DFT results

| crystal | symmetry | system | method | remark | N(E) within ~0.4 eV of E_F [states/eV per atom] |
|---|---|---|---|---|---|
| monoclinic CoPt2NiSi4 | Pm | biaxially strained by +0.5% in the ordered crystal's own (001) plane | GGA-PBEsol | - | 0.274 |
| NbWSe4 | P-3m1 | Cl substituting for Se (site 4 of 4), 1 in 24 | GGA-PBE | doubtful | 0.348 |
| trigonal HfPtSe2Te2 | P3m1 | Sb_Te center (next to 3 Pt), 1 in every 8 substituted | rVV10 | - | 0.333 |
| TaWTe4 | P-6m2 | neutral Ta-on-W antisite, 24-atom cell | LDA | doubtful | 0.590 |